DFT results

According to PET-OMat-S+D3(BJ) (machine-learned potential), monoclinic ordered HgSe0.75S0.25 in Pm (remark: doubtful: the cell and its end members may not have kept one structure) has an excess enthalpy over a mechanical mixture of Pnma HgS and Pnma HgSe of 3.963 meV atom⁻¹.